Computed values

1. SiO2 on Si(001), Si atom (bonded to 3 O at 1.58 to 1.59 Å and 1 F at 1.68 Å; bonded to the added F; 1.4 Å into the amorphous SiO2 from the interface) at a regular Si-Si bond with added F (charge +1; 0.2 Å into the amorphous SiO2 from the interface) in a stack: DFT-HSE06 (remark: one small model of the interface) ground-state Si partial charge from intrinsic atomic orbitals 1.88 e